Simulation summary

DFT-HSE06 predicts that the Nb–La complex (Nb_Hf–La_Hf) in monoclinic HfO₂ (P2₁/c) (charge -1, spin 1/2, about C1 symmetry, nucleus: Nb with 7 O at 1.97 to 2.27 Å, part of the defect and with the most spin) (remark: transition-metal guests' couplings missed their lab check; the orbital term is left out, and may be large) has an axial ⁹³Nb hyperfine coupling b (A∥ = a + 2b) of -101 MHz.